First-principles data

With rev-vdW-DF2, we obtain for solid Cu(C14H20O2)2 (C14H20O2 has SMILES CC(C)(C)C1=CC=C(C(C)(C)C)C(=O)C1=O) (molecular crystal, SG P21/c, 2 f.u./primitive cell) (remark: this method missed its lab check on differences between like compounds; this functional's sublimation energies depend on the pseudopotentials) a static sublimation energy (no vibrations) of 168.2 kJ/mol, a sublimation enthalpy at 298 K (estimated as the static energy minus 2RT) of 163.2 kJ/mol, an energy to separate the crystal into unrelaxed molecules of 171.5 kJ/mol and an energy change of a free molecule on relaxing from its shape in the crystal of -3.4 kJ/mol. With r²SCAN+rVV10//rev-vdW-DF2, we obtain for the sublimation 1/2 Y2(OtBu)2(C5H5)4(s) → YC14H19O(g) (molecular crystal, space group P21/c, Z = 2 in the primitive cell, hypothetical structure based on the Er analogue) (remark: the same calculation in rev-vdW-DF2 missed its lab check on differences between like compounds) a static sublimation energy (no vibrations) of 192.6 kJ/mol and a sublimation enthalpy at 298 K of 183.6 kJ/mol.